[LDA] boron antimonide (BSb) (space group P6_3/mmc): cell volume per atom = 22.2 A^3/atom
[WC] ordered HfTa0.5Nb0.5C2 (space group P2/m): average DOS within approximately ±0.4 eV of the Fermi level = 0.287 states/eV per atom
[PET-MAD-S 1.6 (machine-learned potential)] C3GePb4 (space group P-43m), -1.5% uniaxial deformation along [110]: E_strain = 1.343 meV atom⁻¹, uniaxial tensile stress (negative in compression) = -1.346 GPa
[GGA-PBEsol] 2H-gallium(III) antimonide, shear strain of +1.12% between the [1-100] and [11-20] directions: E_strain = 0.316 meV atom⁻¹, shear stress = 0.330 GPa
[PET-OMat-S (machine-learned potential)] Co3Ge2 (space group P-6m2): cell volume per atom = 13.0 A^3/atom
[PBE+D3(BJ)] ordered W0.5Mo0.5S1.5Se0.5 (space group P3m1): cell volume per atom = 17.9 A^3/atom
[GGA-PBEsol] ordered Hg0.5Zn0.5S0.75Se0.25 (space group P3m1): cell volume per atom = 23.0 A^3/atom
[GGA-PBEsol] HfZrO4 (space group Pmmn): cell volume per atom = 10.9 A^3/atom